Within PBEsol, RP-structured Ba$_5$Hf$_4$O$_{13}$ (stress-free, space group I4/mmm, the ideal Ruddlesden-Popper cell's axes a ≤ b) (remark: the same calculation in r2SCAN+rVV10 missed its lab check; its symmetry isn't settled) is found to have a soft-mode frequency along a of 99 cm-1, a soft-mode frequency along b of 99 cm-1, a soft-mode frequency along c of 112 cm-1, a soft-mode share of the ionic permittivity along a of 0.46, a soft-mode share of the ionic permittivity along b of 0.46 and a soft-mode share of the ionic permittivity along c of 0.34.
Within PBEsol, RP-structured Ba$_4$Ti$_3$O$_{10}$ ((001) film at +2% biaxial strain, space group Fmm2, the ideal Ruddlesden-Popper cell's axes a ≤ b) (remark: the same calculation in r2SCAN+rVV10 missed its lab check; the cell is polar, so this may be a frozen ferroelectric's response; r2SCAN+rVV10 missed a lab check of how strain shifts anatase's soft mode) is found to have a soft-mode frequency along a of 144 cm-1, a soft-mode frequency along b of 144 cm-1, a soft-mode frequency along c of 170 cm-1, a soft-mode share of the ionic permittivity along a of 0.30, a soft-mode share of the ionic permittivity along b of 0.30 and a soft-mode share of the ionic permittivity along c of 0.25.